DFT results

HISS+SOC run on PbAt2 (R-3m, No. 166), 2D slab, 2-layer-thick film finished: calculated smallest direct gap = 1.180 eV
mBEEF run on Al4NP3 (Amm2, No. 38), neutral P vacancy (site 1 of 2), simulation box of 32 atoms finished: calculated largest spacing between adjacent energy levels near the Fermi level = 0.408 eV, calculated energy separation between the highest filled and lowest empty states = 0.000 eV
r²SCAN+D4 run on CuSbF6 (P-31c, No. 163), Mg on the Cu site, 1 in every 6 substituted finished: electronic density of states near the Fermi level (within about 0.4 eV) = 0.145 states/eV per atom
PET-MAD-S 1.6 (machine-learned potential) run on ZrAu2 (I4/mmm, No. 139), (110) face, t_film = 10.0 Å finished: surface energy = 1.34 J/m2
PET-OMat-S (machine-learned potential) run on Mg4RhPd2Au (R-3m, No. 166), (11-20) face, t_film = 6.7 Å finished: surface energy = 1.05 J/m2
DFT (PBEsol) run on Rh4Co (I4/mmm, No. 139) finished: electronic density of states near the Fermi level (within about 0.4 eV) = 1.382 states/eV per atom, spin polarization around the Fermi energy = -3.81 %, largest atomic spin magnetic moment = 1.542 μ_B
DFT (r2SCAN) run on Hf5Se9Te (P3m1), Sb substituting for Se (site 1 of 9), 1 in 27 finished: electronic density of states near the Fermi level (within about 0.4 eV) = 0.173 states/eV per atom
v2-sregTM run on Sc2SnN (P6_3/mmc, No. 194) finished: electronic density of states near the Fermi level (within about 0.4 eV) = 0.339 states/eV per atom
DFT (LDA) run on Na4InBr5 (I4/m, No. 87), (100) face, t_film = 4.8 Å finished: ionization potential = 4.98 eV
PBEsol+D3(BJ) run on Cd4S3Se (Cm, No. 8) finished: formation enthalpy = -0.62 eV/atom
MACE-MPA-0 (machine-learned potential) run on HgZnSe2 (I-42d, No. 122) (remark: without LO-TO splitting) finished: highest phonon wavenumber at q = 0 (without LO–TO splitting) = 195 cm⁻¹
hybrid DFT (HSE06) run on NaAsS2 (C2/c) finished: unit-cell parameter a = 7.902 angstrom, unit-cell edge length b = 8.424 angstrom, lattice parameter c = 6.482 angstrom, crystallographic density Dx = 2.945 g/cm³, mean distance to the closest neighbouring atom = 2.405 angstrom, conventional unit-cell parameter β = 122.1 deg; vs experiment: NaAsS2 (monoclinic, P21/c): density 2.86 g/cm³ (directly measured density)